crystal  system  method  remark  result
bare ruthenium(0001)  reaction Hf(NMe2)4 → C8H23HfN4* + H* (by C-H scission; Hf(NMe2)4 = tetrakis(dimethylamido)hafnium) at a full inhibitor layer of 3-hexyne (bound by hexyne → C6H9* + ½ H2; 3.2 per nm²), lateral cell area 1.57 nm², under 10 Pa of gas  transition-state theory on rev-vdW-DF2//r2SCAN+rVV10  not checked against measurements; a product has no bond to the surface, and might desorb; with estimated vibrations  log10 of the reverse rate constant in s⁻¹ (250 °C) 5.9
bare tungsten(110)  reaction HfCp(NMe2)3 → C11H22HfN3* + H* (by C-H scission; HfCp(NMe2)3 = (cyclopentadienyl)tris(dimethylamido)hafnium) at a full inhibitor layer of N,N-dimethylaniline (bound by PhNMe2 → C8H10N* + ½ H2; 2.0 per nm²), lateral cell area 1.48 nm², under 10 Pa of gas  transition-state theory on r2SCAN+rVV10  not checked against measurements; a product has no bond to the surface, and might desorb; with estimated vibrations  log10 of the reverse rate constant in s⁻¹ (250 °C) 4.5
clean TiN(100)  reaction RuO4 → RuO2* + O* + O* (in which further bonds part too), lateral cell area 1.16 nm², under 10 Pa of gas  transition-state theory on r2SCAN+rVV10  this method missed its lab check on sticking probabilities; a higher saddle may lie on the way; a structure isn't fully relaxed; other bonds change too  log10 of the reverse rate constant in s⁻¹ (250 °C) 4.0
bare molybdenum(110)  reaction MoO2Cl2 → MoOCl2* + O* at a full inhibitor layer of aniline (bound by aniline → C6H6N* + ½ H2; 2.6 per nm²), lateral cell area 1.54 nm², under 10 Pa of gas  transition-state theory on r2SCAN+rVV10  not checked against measurements; the inhibitors move aside, over an unknown barrier; with estimated vibrations  log10 of the reverse rate constant in s⁻¹ (400 °C) 11.3